Computed values

When HfZr2TiO8 (Pmm2) is calculated with PBE, the maximum zone-centre vibrational frequency of the computational cell is 669.5 cm-1.

We ran MACE-MPA-0+D3(BJ) (machine-learned potential) on KLiBi2O6 (R32) and found that its maximum zone-centre vibrational frequency of the computational cell is 673.8 cm-1.

When a sheet of Mg2Sb2SeS5 is calculated with PBE, the maximum zone-centre vibrational frequency of the computational cell is 362.2 cm-1.

We ran PBEsol on BaSrTi2O6 (No. 160) and found that its maximum zone-centre vibrational frequency of the computational cell is 793.2 cm-1.

We ran SevenNet-l3i5 (machine-learned potential) on Ba3SrSn4O12 (Im-3m) and found that its maximum zone-centre vibrational frequency of the computational cell is 683.1 cm-1 and its formation energy referenced to the Pm-3m phases of BaSnO3 and SrSnO3 is 0.663 meV/atom.

We ran SevenNet-0 (machine-learned potential) on Cd3Sb2P4 (P-43m) and found that its maximum zone-centre vibrational frequency of the computational cell is 208.1 cm-1.

We ran r2SCAN on a sheet of ZrTi2Se6 and found that its maximum zone-centre vibrational frequency of the computational cell is 292.9 cm-1.

When LaIn2Ga4 (Cmm2) is calculated with PET-OMat-S (machine-learned potential), the maximum zone-centre vibrational frequency of the computational cell is 206.4 cm-1.

When tetragonal BaTiO3 (No. 99) is calculated with PBE, the maximum zone-centre vibrational frequency of the computational cell is 749.6 cm-1.

We ran PBEsol on defect chalcopyrite ZnGa2Te4 and found that its maximum zone-centre vibrational frequency of the computational cell is 213.9 cm-1.

When K2FCl (Pma2) is calculated with PET-MAD-S 1.6 (machine-learned potential), the maximum zone-centre vibrational frequency of the computational cell is 229.7 cm-1.

When Ag3W (No. 225) is calculated with vdW-DF-cx, the maximum zone-centre vibrational frequency of the computational cell is 179.5 cm-1.

When Ti3Co (No. 221) is calculated with MEAM (force field), the maximum zone-centre vibrational frequency of the computational cell is 282.9 cm-1.

We ran LDA on Mg4Se3S (No. 221) (remark: doubtful) and found that its maximum zone-centre vibrational frequency of the computational cell is 267.8 cm-1.

We ran MACE-MPA-0 (machine-learned potential) on zincblende ZnS and found that its maximum zone-centre vibrational frequency of the computational cell is 301.9 cm-1.

We ran PET-OMAD-S (machine-learned potential) on ScTaPbGe3 (No. 5) and found that its maximum zone-centre vibrational frequency of the computational cell is 263.4 cm-1.

When ZrTaNbMo3C6 (No. 6) is calculated with MACE-MPA-0 (machine-learned potential), the maximum zone-centre vibrational frequency of the computational cell is 666.2 cm-1.

When Pb4Te3S (No. 221) is calculated with r2SCAN, the maximum zone-centre vibrational frequency of the computational cell is 84.17 cm-1.

We ran SevenNet-l3i5 (machine-learned potential) on AlGaSb2 (No. 115) and found that its maximum zone-centre vibrational frequency of the computational cell is 269.9 cm-1 and its formation energy referenced to the F-43m phases of GaSb and AlSb is 0.530 meV/atom.

When Li2GeTeO6 (No. 146) is calculated with PBEsol, the maximum zone-centre vibrational frequency of the computational cell is 675.5 cm-1.

When AgNaTiO3 (C2/c) is calculated with SevenNet-0 (machine-learned potential), the maximum zone-centre vibrational frequency of the computational cell is 704.3 cm-1.

We ran PBEsol on InBN2 (No. 115) and found that its maximum zone-centre vibrational frequency of the computational cell is 881.1 cm-1.

We ran PET-MAD-S 1.6 (machine-learned potential) on HfTiZr2Nb2N6 (No. 38) and found that its maximum zone-centre vibrational frequency of the computational cell is 571.6 cm-1.

We ran SevenNet-l3i5 (machine-learned potential) on BaPbHf2O6 (No. 107) and found that its maximum zone-centre vibrational frequency of the computational cell is 780.1 cm-1.

We ran PBEsol on ilmenite CdTiO3 and found that its maximum zone-centre vibrational frequency of the computational cell is 675.9 cm-1.

When Li2AlGaC2 (No. 115) is calculated with PBEsol, the maximum zone-centre vibrational frequency of the computational cell is 650.6 cm-1 and the formation energy referenced to the F-43m phases of LiGaC and LiAlC is 1.491 meV/atom.

We ran PBE on In4AsP3 (No. 215) and found that its maximum zone-centre vibrational frequency of the computational cell is 297.1 cm-1 and its formation energy referenced to the F-43m phases of InP and InAs is 5.572 meV/atom.

We ran SevenNet-l3i5 (machine-learned potential) on ScAlO3 (R-3c) and found that its maximum zone-centre vibrational frequency of the computational cell is 722.0 cm-1.

When HfTaMoNb2C5 (No. 44) is calculated with PET-MAD-S 1.6 (machine-learned potential), the maximum zone-centre vibrational frequency of the computational cell is 632.4 cm-1.

When Ti2GeO6 (C222) is calculated with PBE, the maximum zone-centre vibrational frequency of the computational cell is 968.3 cm-1.

When In2Ga2AsSc3N8 (No. 6) is calculated with SevenNet-l3i5 (machine-learned potential) (remark: doubtful: it relaxed to a cell whose proportions differ from the given one's by over 8%), the maximum zone-centre vibrational frequency of the computational cell is 582.3 cm-1 and the formation energy referenced to the Pm phases of In2Ga3Sc3N8 and In2As3Sc3N8 is 23.85 meV/atom.

When SiGe7 (No. 215) is calculated with Tersoff (force field), the maximum zone-centre vibrational frequency of the computational cell is 411.4 cm-1 and the mixing enthalpy (reference states: Si and Ge, both in space group Fd-3m) is 3.595 meV/atom.